Within DD-PBE0, substitutional hydrogen on an oxygen site, H_O, in amorphous indium gallium zinc oxide (In:Ga:Zn = 5:1:6) (site mean, E$_{F}$ set to the CBM, μ values = ½E(O$_{2}$) and ½E(H$_{2}$)) (remark: a learned potential made the glass; not checked against measurements; some of its traps are shallow in r2SCAN, and may ionise in a larger cell) is found to have an E$_{f}$ (q = -1) of 4.35 eV.
Ni(CH3NC(CH2)NCH3) adsorbed on Si-terminated NiSi2(111) was studied in RPBE//rev-vdW-DF2 (remark: the same calculation in rev-vdW-DF2 missed its lab check; some starts fell apart, so it may be short-lived), where its ΔE$_{form}$ (ref. Ni(s), CH$_{4}$(g), NH$_{3}$(g), H$_{2}$(g)) equals 5.48 eV.
a vacuum-separated ZrO$_{2}$ (111) slab containing 2 cation planes and constructed from the non-centrosymmetric orthorhombic structure (space group Pca2_1) (c as polar axis, F⁻ bound to the positive polar surface and F on O sites of the negative one, areal density 1 per 46 Å² each) was studied in r²SCAN+rVV10 (remark: not checked against measurements), where its Δd_1,2/d$_{bulk}$ (cation layers counted from the positive-polarization face) equals -0.2 %.
N-doped Σ5 (001) twist grain boundary in bcc Mo (Γ = 1/0.99 atoms/nm²) was studied in DFT (r2SCAN) (remark: not checked against measurements), where its FS segregation energy with the solute in its most stable site on either fracture surface, interstitial site in bulk Mo as zero (negative = bound) equals -2.99 eV.
Within HSE06-D3(BJ)//r²SCAN+rVV10, the reaction Ru(C6H6)(chd) → Ru(C6H6)* + chd (Ru(C6H6)(chd) = (benzene)(1,3-cyclohexadiene)ruthenium) at a full inhibitor layer of acetic acid (bound by AcOH + NH2* → C2H3O2* + NH3; 4.3 per nm²) on amorphous Si$_{3}$N$_{4}$ surface with 4.3 NH$_{2}$ nm⁻² and 4.3 NH nm⁻² (1.16 nm² supercell) (remark: not checked against measurements; its edge-sharing tetrahedra may be unusually reactive; one patch of a glass that a learned potential made; the slab has a lower form) is found to have a net reaction energy with reactants and products at infinite separation of 2.59 eV.
An O atom (bonded to 2 Ga and 1 Zn; 2.84 Å from the defect) at an O vacancy holding one H (charge +1; as H on metal; the missing O was bonded to 3 Ga; nearest metals Ga at 1.7 Å, Ga at 2.0 Å, Ga at 2.2 Å, Ga at 3.5 Å and Ga at 3.5 Å) in amorphous 1:3:2 indium-gallium-zinc oxide was studied in DFT (r2SCAN) (remark: not checked against measurements; a learned potential made the glass; without the cell's charged background, about 0.2 eV higher per unit of positive charge; with the core hole its sign may differ), where its ΔE$_{B}$(O 1s, initial state) with respect to the pristine-film O average equals 0.04 eV and its initial-state ΔBE(O 1s) vs. the same atom without the defect equals 0.03 eV.
A Ga atom (bonded to 4 O; 3.52 Å from the defect) at an O vacancy holding one H (charge -1; as H on metal; the missing O was bonded to 1 In, 1 Ga and 2 Zn; nearest metals Zn at 1.7 Å, Zn at 1.8 Å, Ga at 1.8 Å, In at 2.6 Å and Zn at 3.3 Å) in InGaZnO$_{4}$ quenched into the amorphous state at 270 K ps⁻¹ was studied in DFT (r2SCAN) (remark: not checked against measurements; a learned potential made the glass; it may ionize in a larger cell; metals trap two of the electrons, and in HSE06 such forms are almost never as stable as charge +1; without the cell's charged background, about 0.2 eV higher per unit of positive charge; with the core hole its sign may differ), where its ΔE$_{B}$(Ga 1s, initial state) with respect to the pristine-film Ga average equals 0.00 eV and its initial-state ΔBE(Ga 1s) vs. the same atom without the defect equals 0.08 eV.
Within r²SCAN on r²SCAN+rVV10 geometries, an isolated slab with 6 metal-atom layers built from bulk P42/nmc Hf$_{0.5}$Zr$_{0.5}$O$_{2}$ in the (001) orientation (indexed using lattice parameters 3.6, 3.6 and 5.2 Å, alternating planes of hafnium and zirconium, uptake of 3 H$_{2}$O per 26 Å² cell on each face) (remark: not checked against measurements) is found to have an E(parent bulk) − E(monoclinic P21/c bulk) of 113.7 meV per cation.